Calculated properties

Task: estimate the HSE result for Be₃ZnSe₃S in No. 31.
Answer: calculated direct gap E_g^dir 4.17 eV